Simulation summary

r2SCAN+rVV10 predicts that cubic GaAs(110) with a tetragonal AgAuF4(110) overlayer has a separation work of 0.725 J/m^2, a minimum interfacial distance of 2.06 Å and an interface dipole potential of -0.00142 eV.